First-principles data

formula	symmetry	case	functional	DOS near E_F (about ±0.4 eV) [states/eV per atom]
B2 PdCu	-	-	HSE12s	0.230
Mg2B	P-3m1	-	r²SCAN+SOC	0.280
D022 Pd₃In	-	point defect Sc_{Pd} (site 2 of 2), site fraction 1/24	optPBE-vdW	0.436
SrPdAgGe2	I-4m2	Sb substituting for Ge, 1 in 10	r²SCAN+D3(BJ)	0.398
Ca3Cu7Zn2	C2/m	-	r²SCAN	0.450
Al₈Ge	I4/mmm	point defect Ga_{Al} (next to 11 Al and 1 Ge), site fraction 1/24	PBEsol	0.434
HfZrTaS6	P312	-	LDA	0.401
Mg₄Au₃As	R3̄m	point defect Cd_{Au} (14-fold site), site fraction 1/12	WC	0.275